With r2SCAN meta-GGA, we obtain for zinc substituted for nickel at the (110) twin boundary in MnP-structured NiSi (GB solute coverage = 1.47 atoms nm⁻²) a shortest Zn-Si distance of 2.42 Å, a shortest Zn-Ni distance of 2.59 Å, a Bader charge of the Zn solute of 0.22 e and an expansion normal to the boundary, relative to the clean one of 0.07 Å.